compound & case & method & remark & IR intensity gained per cell (single-line equivalent at equal height) [km/mol] \\
\hline
hydroxylated (101) face of α-cristobalite SiO$_{2}$ with 4.9 OH nm⁻² present as single silanols & gain peak (mostly the symmetric C-H stretch of CH3 bonded to Hf) in the infrared difference spectrum (after less before, reacting groups only, field normal to the surface, 20 cm-1 line width) of the step O-H* + Hf(MeCp)2Me(OMe) → O-Hf(MeCp)2Me* + MeOH, 1.6 nm² supercell & r2SCAN+rVV10 & not checked against measurements; the product may have lower forms & 3.8 \\
a-InGaZnO$_{4}$ with 6.9 surface OH sites per nm² & gain peak (mostly the O-H stretch of hydrogen-bonded OH bonded to two Zn) in the infrared difference spectrum (after less before, reacting groups only, field normal to the surface, 20 cm-1 line width) of the step O-SiH3* + H2O → O-SiH2(OH)* + H2 (earlier: SiH3(NiPr2) binds at O-H and loses NiPr2 as HNiPr2), 1.2 nm² supercell & r2SCAN+rVV10 & not checked against measurements; one small patch, and a learned potential made the glass; the product may have lower forms & 49 \\
β-Si3N4(0001) with 6.0 NH2 and 6.0 NH per nm² & gain peak (mostly the antisymmetric N-H stretch of weakly hydrogen-bonded NH2 bonded to Hf and Si; the higher in wavenumber of 2 such) in the infrared difference spectrum (after less before, reacting groups only, field normal to the surface, 20 cm-1 line width) of the step N-HfCl2(NH2)* + NH3 → N-HfCl(NH2)2* + HCl (earlier: HfCl4 binds at N-H and loses Cl as HCl, then NH3 replaces the grafted group's Cl with NH2, releasing HCl), 1.5 nm² cell & r2SCAN+rVV10 & not checked against measurements; the product may have lower forms & 5.2 \\
ZrO$_{2}$($\bar{1}$11) (monoclinic, clean surface) & gain peak (mostly the rock of CH3 bonded to N; the 2nd highest in wavenumber of 3 such) in the infrared difference spectrum (after less before, reacting groups only, field normal to the surface, 20 cm-1 line width) of the step SiMe3(NMe2) → SiMe3* + NMe2*, 1.3 nm² supercell & r2SCAN+rVV10 & not checked against measurements; the product may have lower forms & 4.1 \\
p(2×2) buckled-dimer reconstruction of clean Si(100) & gain peak (mostly the wag of CH2 bonded to C and N) in the infrared difference spectrum (after less before, reacting groups only, field normal to the surface, 20 cm-1 line width) of the step Hf(NEtMe)4 → Hf(NEtMe)3* + NEtMe*, 1.2 nm² supercell & r2SCAN+rVV10 & not checked against measurements; the product may have lower forms & 15 \\
bare hexagonal La$_{2}$O$_{3}$(0001) & gain peak (mostly the antisymmetric C-H stretch of CH3 bonded to Si; the higher in wavenumber of 2 such) in the infrared difference spectrum (after less before, reacting groups only, field normal to the surface, 20 cm-1 line width) of the step SiMe3(NMe2) → SiMe3* + NMe2*, 1.2 nm² supercell & r2SCAN+rVV10 & not checked against measurements; the product may have lower forms & 11 \\